First-principles data

According to DFT-r2SCAN, K5ThF9 (Cmc21) has an elastic constant (C11) of 68.5 GPa, an elastic constant (C12) of 24.2 GPa, an elastic constant (C13) of 26.3 GPa, an elastic constant (C22) of 61.9 GPa, an elastic constant (C23) of 19.5 GPa and an elastic constant (C33) of 34.4 GPa.
At the r2SCAN+U and HSE06 level, Bi2CuFeO6 (R3) shows an elastic constant (C15) of 1.5 GPa.
At the r2SCAN+rVV10 and r2SCAN level, Bi(HSeO3)(SeO3) (Cc) shows an elastic constant (C11) of 89.3 GPa, an elastic constant (C12) of 7.7 GPa, an elastic constant (C13) of 26.6 GPa, an elastic constant (C22) of 44.4 GPa, an elastic constant (C23) of 6.2 GPa and an elastic constant (C33) of 49.2 GPa.
According to r2SCAN+rVV10 and r2SCAN, ZnBeTe2 (Pna21) has an elastic constant (C44) of 26.8 GPa, an elastic constant (C55) of 26.5 GPa and an elastic constant (C66) of 32.8 GPa.
At the r2SCAN+rVV10 and r2SCAN level, CdZnTeSe (I212121) shows an elastic constant (C11) of 70.4 GPa, an elastic constant (C12) of 45.8 GPa, an elastic constant (C13) of 45.3 GPa, an elastic constant (C22) of 71.2 GPa, an elastic constant (C23) of 45.2 GPa and an elastic constant (C33) of 65.7 GPa.
At the DFT-r2SCAN level, LaY3Sc4O12 (Pm) shows an elastic constant (C46) of -3.6 GPa.
At the DFT-r2SCAN level, CuAl5Se8 (C2) shows an elastic constant (C44) of 37.6 GPa, an elastic constant (C55) of 17.0 GPa, an elastic constant (C66) of 38.0 GPa, an elastic constant (C15) of 0.4 GPa, an elastic constant (C25) of 0.0 GPa and an elastic constant (C35) of -0.2 GPa.
According to r2SCAN+U and HSE06, LiV2O5 (Pmn21) has an elastic constant (C44) of 20.9 GPa, an elastic constant (C55) of 43.9 GPa and an elastic constant (C66) of 20.7 GPa.
At the r2SCAN+rVV10 and r2SCAN level, Ag2InAlTe4 (I-4) shows an elastic constant (C16) of -0.3 GPa.
At the r2SCAN+U and HSE06 level, CrV2MoO6 (R3) shows an elastic constant (C15) of 8.0 GPa.
According to DFT-r2SCAN, ZnBe2Se3 (Cc) has an elastic constant (C46) of -12.5 GPa.
At the r2SCAN+rVV10 and r2SCAN level, Ba2OS (Pmn21) shows an elastic constant (C11) of 96.8 GPa, an elastic constant (C12) of 41.0 GPa, an elastic constant (C13) of 29.8 GPa, an elastic constant (C22) of 100 GPa, an elastic constant (C23) of 34.3 GPa and an elastic constant (C33) of 77.1 GPa.
At the DFT-r2SCAN level, MgAlON (Pca21) shows an elastic constant (C44) of 77.5 GPa, an elastic constant (C55) of 90.6 GPa and an elastic constant (C66) of 74.6 GPa.
According to DFT-r2SCAN, Zr2Ni2InBi (I-42d) has an elastic constant (C11) of 235 GPa, an elastic constant (C12) of 66.2 GPa, an elastic constant (C13) of 65.5 GPa, an elastic constant (C33) of 228 GPa, an elastic constant (C44) of 63.0 GPa and an elastic constant (C66) of 63.4 GPa.
According to DFT-r2SCAN, Fe2AsP3 (Pm) has an elastic constant (C46) of -3.0 GPa.
At the DFT-r2SCAN level, Y3ScO6 (Cmc21) shows an elastic constant (C11) of 245 GPa, an elastic constant (C12) of 91.0 GPa, an elastic constant (C13) of 78.9 GPa, an elastic constant (C22) of 277 GPa, an elastic constant (C23) of 70.1 GPa and an elastic constant (C33) of 335 GPa.
At the r2SCAN+U and HSE06 level, Ca2MnVO7 (Cm) shows an elastic constant (C11) of 132 GPa, an elastic constant (C12) of 56.3 GPa, an elastic constant (C13) of 67.5 GPa, an elastic constant (C22) of 103 GPa, an elastic constant (C23) of 68.6 GPa and an elastic constant (C33) of 113 GPa.
At the r2SCAN+rVV10 and r2SCAN level, AuAsTe (Pca21) shows an elastic constant (C11) of 29.9 GPa, an elastic constant (C12) of 20.6 GPa, an elastic constant (C13) of 30.5 GPa, an elastic constant (C22) of 149 GPa, an elastic constant (C23) of 24.3 GPa and an elastic constant (C33) of 121 GPa.
According to PBEsol+U, EuHgSnS4 (Ama2) has an elastic constant (C44) of 23.5 GPa, an elastic constant (C55) of 15.7 GPa and an elastic constant (C66) of 13.4 GPa.
At the r2SCAN+rVV10 and r2SCAN level, C9H20Br5N (I-4) shows an elastic constant (C16) of 0.7 GPa.
According to r2SCAN+rVV10 and r2SCAN, Ag2In2Se3S (C2) has an elastic constant (C44) of 19.7 GPa, an elastic constant (C55) of 10.9 GPa, an elastic constant (C66) of 21.2 GPa, an elastic constant (C15) of -9.4 GPa, an elastic constant (C25) of -1.1 GPa and an elastic constant (C35) of 0.9 GPa.
According to DFT-r2SCAN, Na2Ca3Ta2O9 (R32) has an elastic constant (C11) of 115 GPa, an elastic constant (C12) of 25.4 GPa, an elastic constant (C13) of 42.9 GPa, an elastic constant (C33) of 262 GPa, an elastic constant (C44) of 37.6 GPa and an elastic constant (C14) of -5.4 GPa.
At the DFT-PBEsol level, La2YB10O19 (C2) shows an elastic constant (C11) of 259 GPa, an elastic constant (C12) of 83.5 GPa, an elastic constant (C13) of 89.7 GPa, an elastic constant (C22) of 256 GPa, an elastic constant (C23) of 66.7 GPa and an elastic constant (C33) of 282 GPa.
At the DFT-r2SCAN level, Au2O3 (gold(III) oxide) (Fdd2) shows an elastic constant (C11) of 212 GPa, an elastic constant (C12) of 79.6 GPa, an elastic constant (C13) of 87.6 GPa, an elastic constant (C22) of 237 GPa, an elastic constant (C23) of 77.1 GPa and an elastic constant (C33) of 94.6 GPa.
According to r2SCAN+rVV10 and r2SCAN, Ge4Se9 (Pca21) has an elastic constant (C44) of 5.3 GPa, an elastic constant (C55) of 5.1 GPa and an elastic constant (C66) of 15.3 GPa.
According to DFT-r2SCAN, Zn3Ga2Se6 (R3) has an elastic constant (C15) of 0.0 GPa.
According to DFT-r2SCAN, Hf3O3N2 (Cm) has an elastic constant (C44) of 117 GPa, an elastic constant (C55) of 90.7 GPa, an elastic constant (C66) of 38.3 GPa, an elastic constant (C15) of 6.3 GPa, an elastic constant (C25) of 2.4 GPa and an elastic constant (C35) of 0.5 GPa.
At the r2SCAN+U+rVV10 and HSE06 level, C3H3LiMnO6 (P213) shows an elastic constant (C11) of 40.3 GPa, an elastic constant (C12) of 6.4 GPa and an elastic constant (C44) of 9.7 GPa.
At the DFT-r2SCAN level, Mg2(AsO4)F (Cc) shows an elastic constant (C46) of 3.8 GPa.
At the r2SCAN and HSE06 level, AuAlCr4S8 (F-43m) shows an elastic constant (C11) of 143 GPa, an elastic constant (C12) of 74.8 GPa and an elastic constant (C44) of 44.6 GPa.
At the DFT-r2SCAN level, Cu2GaAlSe4 (I-4) shows an elastic constant (C16) of -0.2 GPa.
At the r2SCAN+rVV10 and r2SCAN level, InGaAlSb3 (Imm2) shows an elastic constant (C11) of 96.4 GPa, an elastic constant (C12) of 21.9 GPa, an elastic constant (C13) of 39.1 GPa, an elastic constant (C22) of 97.1 GPa, an elastic constant (C23) of 40.1 GPa and an elastic constant (C33) of 79.9 GPa.